First-principles data

## a-InGaZnO4 obtained at a quenching rate of 270 K ps⁻¹, O vacancy holding one H (charge 0; as H on metal; the missing O was bonded to 2 In, 1 Ga and 1 Zn; nearest metals In at 2.1 Å, Zn at 2.2 Å, In at 2.3 Å, Ga at 3.2 Å and Ga at 3.4 Å)
HSE06 on r2SCAN geometries results
remark: not checked against measurements; a learned potential made the glass; it may ionize in a larger cell; this form is never the stable one in HSE06
rms width of the whole ESR spectrum from In, Ga and H hyperfine coupling: 755.6 mT
residual In, Ga and H hyperfine-induced ESR width without the dominant nucleus (SD of the full spectrum about its centre): 21.3 mT
fractional spin participation ratio in a supercell of approximately 170 atoms: 0.023